r²SCAN shifted to the HSE06 gap+SOC gives Bi2Se4Sn [Cmcm, orthorhombic] a refractive index at 589 nm (along a) of 4.39, a refractive index at 589 nm (along b) of 4.89 and a refractive index at 589 nm (along c) of 4.48. r2SCAN gives Al2HfRu3 [P4/mmm, tetragonal] a nearest neighbours (Ru–Al) of 2.62 Å and a nearest neighbours (Hf–Ru) of 2.73 Å.